* CuAgHf<sub>4</sub> (C2/m): MACE-MPA-0 (machine-learned potential) (remark: without LO-TO splitting) ω<sub>max</sub>(Γ) 154 cm^-1
* thallium gallium telluride (R-3m): GGA-PBEsol (remark: without LO-TO splitting) ω<sub>max</sub>(Γ) 159 cm^-1
* MgSnN2 (P3m1), -3% biaxial strain in the (0001) plane: GGA-PBE (remark: without LO-TO splitting) ω<sub>max</sub>(Γ) 664 cm^-1
* antimony telluride, nanosheet: SevenNet-l3i5 (machine-learned potential) (remark: without LO-TO splitting) ω<sub>max</sub>(Γ) 166 cm^-1
* cadmium metaarsenate (P-31m): GGA-PBEsol (remark: without LO-TO splitting) ω<sub>max</sub>(Γ) 723 cm^-1
* ordered Sn<sub>0.375</sub>Si<sub>0.625</sub> (P3m1): PET-MAD-S 1.6 (machine-learned potential) (remark: without LO-TO splitting) ω<sub>max</sub>(Γ) 456 cm^-1
* Hg<sub>2</sub>Cd<sub>4</sub>SSe<sub>5</sub> (P3m1): PBE+D3 (remark: without LO-TO splitting) ω<sub>max</sub>(Γ) 255 cm^-1
* ordered AlSb<sub>0.75</sub>As<sub>0.25</sub> (Amm2): PET-OMAD-S (machine-learned potential) (remark: without LO-TO splitting) ω<sub>max</sub>(Γ) 348 cm^-1
* yttrium orthoaluminate (R-3c), +1.5% biaxial strain parallel to (0001): r²SCAN (remark: without LO-TO splitting) ω<sub>max</sub>(Γ) 754 cm^-1
* beryllium (P6<sub>3</sub>/mmc), -0.8% biaxial strain parallel to (0001): PET-OMAD-S (machine-learned potential) (remark: without LO-TO splitting) ω<sub>max</sub>(Γ) 710 cm^-1
* AlGaNP (P3m1), uniaxial strain ∥ [11-20]: +1.2%: GGA-PBEsol (remark: without LO-TO splitting) ω<sub>max</sub>(Γ) 664 cm^-1
* RuIr2TaO8 (Cmm2): PET-OMat-S (machine-learned potential) (remark: without LO-TO splitting) ω<sub>max</sub>(Γ) 772 cm^-1
* Ga3NAs2 (I-4m2): GGA-PBEsol (remark: without LO-TO splitting) ω<sub>max</sub>(Γ) 435 cm^-1
* Mg2STe (P3m1): PET-OMat-S (machine-learned potential) (remark: without LO-TO splitting) ω<sub>max</sub>(Γ) 333 cm^-1
* ordered Al<sub>0.75</sub>Ga<sub>0.25</sub>N (Pm-3m), at 8 GPa: GGA-PBEsol (remark: without LO-TO splitting) ω<sub>max</sub>(Γ) 703 cm^-1
* TaZrCN (P4/mmm): MACE-MPA-0 (machine-learned potential) (remark: without LO-TO splitting) ω<sub>max</sub>(Γ) 517 cm^-1